An In atom (bonded to 6 O; 3.82 Å from the defect) at an O vacancy holding two H (charge 0; as two H on metals; the missing O was bonded to 1 In, 1 Ga and 1 Zn; nearest metals Ga at 1.9 Å, Zn at 2.3 Å, In at 2.5 Å, Ga at 2.8 Å and Ga at 3.1 Å) in amorphous InGaZnO$_4$ was studied in r2SCAN (remark: not checked against measurements; a learned potential made the glass; includes a lasting rearrangement of the glass; with the core hole its sign may differ), where its initial-state ΔBE(In 1s) vs. the In mean in the defect-free film equals -0.11 eV and its initial-state contribution to the In 1s binding energy shift, referenced to the same atom with no defect present equals -0.02 eV.